Calculations on (H₃O)₈NiSn₃Cl₂₄·32H₂O in P1̄, no. 2 (element: Cl) with r²SCAN+rVV10 yield a Vzz(Cl) of 28.34 10²¹ V/m², a field-gradient asymmetry (Vxx − Vyy)/Vzz at the Cl nucleus of 0.06, a ³⁵Cl NQCC of 55.98 MHz and a NQR frequency ν(³⁵Cl) of 28 MHz.